formula	symmetry	case	method	remark	result	experimental value
Ta₅Ni₄P₄	P-1, no. 2	-	optB86b-vdW	-	DOS near E_F (about ±0.4 eV) 0.404 states/eV per atom	-
Sr₅N₂S₂	C2/m, no. 12	-	r²SCAN	-	effective mass of electrons 0.32 m_0	-
copper germanium sulphide	Imm2, no. 44	gold incorporated on the germanium sublattice, 1 in 5	r²SCAN	-	unit cell dimension a 3.733 Å; unit cell dimension b 11.11 Å; lattice constant c 5.325 Å; average distance from the dopant site to its 4 nearest neighbors 2.441 Å; change in cell volume per atom 0.525 %	-
PbFCl-type yttrium oxide chloride	-	nitrogen incorporated on the oxygen sublattice, 1 in 8	LDA	doubtful: it includes the strain energy of another functional's geometry	substitution energy E_sub 5.88 eV	-
Hf₂MoZn₂ (100) surface	Cmmm, no. 65	7.3 Å film	HSE06	-	work function 3.56 eV	-
Zr₂In (001) surface	C2/m, no. 12	20.7 Å film	r²SCAN	-	DOS near E_F (about ±0.2 eV) 0.843 states/eV per atom	-
La2OSe2	Ibam	-	optPBE-vdW	-	calculated widest DOS gap near the Fermi level E_F 0.811 eV; calculated energy of the lowest unoccupied state relative to the highest occupied state 0.811 eV	-
TaNb₆	I4/mmm, no. 139	-	PBEsol	-	DOS near E_F (about ±0.4 eV) 1.404 states/eV per atom	-
AuAgIn4	P4/mmm	neutral Au vacancy, 24-atom cell, from the pure elements	PBEsol	-	formation energy 1.23 eV	-
InTeS	P21/c	-	HSE06	-	calculated band gap E_g 0.00 eV	-
RuRhCo	P3m1	Pd substituting for Rh, 1 in 9	HSE06	doubtful: the cells may be in different spin or electronic states, so their differences needn't come from the stated change	DOS near E_F (about ±0.4 eV) 0.685 states/eV per atom; spin polarisation of the electronic states near the Fermi level -3.94 %; total magnetic moment per cell 32.59 μB	-
Cu2HfS2Se	C2/m	-	MACE-MPA-0 (machine-learned potential)	-	bulk elastic modulus 44 GPa	-
RbMgCrF₆ (11-20) surface	P312, no. 149	10.5 Å film	HSE06	-	EA 3.63 eV	-
Mg₂HfO₄	Fd-3m, no. 227	neutral hafnium vacancy, 28-atom cell, from the pure elements	PET-OMat-S (machine-learned potential)	-	formation energy 14.14 eV	-
KIrS2	R3m	-	r2SCAN+SOC	-	directional harmonic mean hole mass ⟨1/m_h*⟩⁻¹ 1.107 m_0	-
NbW3Al2N6	R3	C substituting for N (site 3 of 4), 16.7% C	r²SCAN	-	unit cell dimension a 5.334 Å; lattice constant c 17.16 Å; d_avg (doped site to nearest atom) 2.003 Å; change in cell volume per atom 1.960 %	-
Zr3VO	Cmcm	-	r²SCAN	-	magnetic moment per atom 0.45 Bohr magnetons per atom	-
KLiCrO₄ (100) surface	I-4, no. 82	13.8 Å film	PBEsol	-	ionization energy 6.69 eV	-
CuIn₃ (110) surface	P2₁/m, no. 11	3.5 Å film	HSE06	doubtful: it includes the strain energy of another functional's geometry	surface energy 0.60 J/m2	-
iron diindium tetrasulfide (101) surface	I-42m, no. 121	4.9 Å film	r²SCAN	-	magnetic moment per atom 0.57 Bohr magnetons per atom	-
Y2Si2O7	P21/m	S substituting for O (site 5 of 5), 1 in 28	HSE06	-	unit cell dimension a 5.064 Å; unit cell dimension b 8.154 Å; lattice constant c 7.378 Å; d_avg (doped site to nearest atom) 2.058 Å; change in cell volume per atom 2.167 %	-
ZrPtGe	Pnma	(001) surface, 11.5 Å film	r²SCAN	-	calculated band gap E_g 0.00 eV	-
LaY₂RhPd₂Sn₃ (010) surface	Amm2, no. 38	12.9 Å film	r²SCAN	-	work function 3.27 eV	-
cubic perovskite thallium manganese trichloride	Pm-3m, no. 221	-	HSE06	-	unit cell dimension a 5.052 Å	a = 5.02 Å (G0, cubic perovskite, 330 K)